DFT results

- calcite-type GaBO3 in R-3c, neutral B vacancy, 40-atom cell, from the pure elements: r2SCAN E_f 11.06 eV
- tetragonal GeSi5 in I-4m2, No. 119, neutral missing silicon atom (site 2 of 3), germanium-rich, 30 atoms/cell: PBE E_f 3.69 eV
- Sr2TeS in P4/mmm: PBE (remark: doubtful: it includes the strain energy of another functional's geometry) energy of mixing ΔE_mix (reference states: SrTe and SrS, both in space group Fm-3m) 98.98 meV atom⁻¹
- trigonal Te in P3121, neutral Te vacancy, 27-atom cell: PBE+D3(BJ) computed ε(lowest unoccupied) − ε(highest occupied) 0.000 eV